According to rev-vdW-DF2, monatomic hydrogen adsorbed on the (110) facet of IrAl terminated by both Al and Ir after adsorption of 15.6 iridium atoms per square nanometer (A = 1.02 nm²) has a nearest surface Ir distance from adsorbate H of 1.74 Å.